DFT results

* Mn2FeSn (Imm2), (001) surface: DFT (r2SCAN) surface formation energy 1.51 J/m2
* Zr3GaN (Cmcm): DFT (r2SCAN) shear modulus 97 GPa, E 240 GPa
* Mn3CrSe6 (#148): a learned potential, on slabs that it relaxed and DFT didn't area-weighted surface energy of the Wulff shape (MLIP-relaxed slabs, no DFT relaxation) 0.60 J/m2, relative area of the predominant {hkl} family on the equilibrium crystal shape (ECS), from MLIP-optimized slabs without DFT reoptimization 43 %, flatness of the Wulff construction from slabs optimized with a machine-learned interatomic potential and not with DFT 1, Wulff shape elongation (MLIP-relaxed slabs, no DFT relaxation) 1, Wulff particle sphericity Ψ (surface slabs relaxed by a machine-learning force field, not DFT) 0.93
* CsI7 (#63): G0W0 from r²SCAN (with r²SCAN's spin-orbit coupling added) calculated min. direct gap (G0W0, incl. SOC) 1.97 eV, calculated ΔE_g (direct minus fundamental, SOC-corrected G0W0) 0.07 eV
* BeCdSn2As4 (#82): DFT (r2SCAN) ρ_calc 5.44 g/cc, ΔE vs. competing phases 23 meV per atom, cohesive energy per atom 3.06 eV atom⁻¹
* Sc2ZrN3 (#71), (101) facet: the study of adsorption in the RPA (on RPBE's orbitals and structures) RPA energy of atop CO relative to its most stable non-atop site 0.12 eV
* V2Sb (#139): DFT (r2SCAN) shear modulus 55 GPa, E 136 GPa
* NaFeSnO4 (Pnma), (001) surface: r²SCAN+U ionization potential 5.96 eV